Calculations on orthorhombic FeSe₂ (+1% equibiaxial strain in (010)) with PBEsol+DMFT yield a maximum PM-phase persistent d-shell moment of 0.083 μ_B and a largest instantaneous d-shell magnetic moment of 1.518 μ_B.

With PBEsol+SOC, we obtain for Mg2Mn2SiGe (Imma) (remark: not the ground state) an electronic DOS in a window of about ±0.4 eV centered on the Fermi energy of 0.637 states/eV per atom, a largest on-site spin moment of 2.290 μ_B and a maximum absolute local orbital moment of 0.025 μ_B.